Computed values

At the binary-encounter-Bethe (BEB) theory on G0W0 levels//ωB97X-D3(BJ) level, gaseous Mo(NMe2)4 (name: tetrakis(dimethylamido)molybdenum) (remark: not checked against measurements) shows a peak total electron-impact ionization cross section of 44.0 Å² and an electron energy at the peak of the ionization cross section of 70 eV.
At the binary-encounter-Bethe (BEB) theory on G0W0 levels//ωB97X-D3(BJ) level, gaseous GaMe2(OCH2CF3) (name: dimethyl(2,2,2-trifluoroethoxo)gallium) (remark: this method missed its lab check) shows a peak total electron-impact ionization cross section of 18.2 Å².
According to binary-encounter-Bethe (BEB) theory on Hartree-Fock orbitals with an ωB97M-V threshold, gaseous Si(nPr)(OMe) (name: methoxo(propyl)silicon) (remark: this method missed its lab check) has a peak total electron-impact ionization cross section of 15.8 Å².
According to binary-encounter-Bethe (BEB) theory on G0W0 levels//ωB97X-D3(BJ), gaseous SiMeF (name: fluoro(methyl)silicon) (remark: this method missed its lab check) has a peak total electron-impact ionization cross section of 7.48 Å².
At the binary-encounter-Bethe (BEB) theory on Hartree-Fock orbitals with an ωB97M-V threshold level, gaseous Sn(NMe2)4 (name: tetrakis(dimethylamido)tin (TDMASn)) (remark: this method missed its lab check) shows a peak total electron-impact ionization cross section of 34.7 Å².
At the binary-encounter-Bethe (BEB) theory on Hartree-Fock orbitals with an ωB97M-V threshold level, gaseous CaH2 (name: calcium dihydride) (remark: this method missed its lab check) shows a peak total electron-impact ionization cross section of 6.01 Å².
At the binary-encounter-Bethe (BEB) theory on G0W0 levels//ωB97X-D3(BJ) level, gaseous HfBr(NMe2)3 (name: bromotris(dimethylamido)hafnium) (remark: not checked against measurements) shows a peak total electron-impact ionization cross section of 35.3 Å² and an electron energy at the peak of the ionization cross section of 70 eV.
According to binary-encounter-Bethe (BEB) theory on G0W0 levels//ωB97X-D3(BJ), gaseous AuCl2 (name: gold dichloride) (remark: not checked against measurements) has a peak total electron-impact ionization cross section of 12.7 Å² and an electron energy at the peak of the ionization cross section of 74 eV.